LaYS$_{3}$ (lanthanum yttrium sulfide) (space group Pnma, No. 62)
functional: r²SCAN
mean Bader charge on lanthanum atoms: 1.92 e
mean Bader charge on yttrium atoms: 2.04 e
mean Bader charge on sulfur atoms: -1.32 e

Y$_{5}$Mg$_{4}$Pd (space group P4/mmm, No. 123)
functional: r²SCAN
mean Bader charge on yttrium atoms: 1.12 e
mean Bader charge on magnesium atoms: -0.86 e
mean Bader charge on palladium atoms: -2.20 e

HfPd$_{6}$Pt$_{5}$ (space group Immm, No. 71)
functional: r²SCAN
mean Bader charge on hafnium atoms: 1.93 e
mean Bader charge on palladium atoms: -0.06 e
mean Bader charge on platinum atoms: -0.31 e

SrPd$_{2}$SbAs (space group P4/nmm, No. 129)
functional: r²SCAN
mean Bader charge on strontium atoms: 1.44 e
mean Bader charge on palladium atoms: -0.52 e
mean Bader charge on antimony atoms: -0.10 e
mean Bader charge on arsenic atoms: -0.31 e